First-principles data

Formula  Space group  Method  Remark  Mixing energy relative to TaNbN2 and TaCrN2 in the P-6 structure [meV per atom]
Ta3Nb2CrN6  P3  DFT-PBE  doubtful: it includes the strain energy of another functional's geometry  47.41